DFT results

o-HfO2 in Pca2_1, point defect Al_Hf, charge 0, spin 1/2, about C1 symmetry, nucleus: Hf with 7 O at 2.01 to 2.36 Å, 2.36 Å from the atom with the most spin; HSE06 hybrid DFT (remark: a lower, rearranged state exists; the electron may be partly the host's own); net spin on the atom (in its Voronoi cell): -0.007 electrons; net d spin on the atom (in its PAW sphere): -0.006 electrons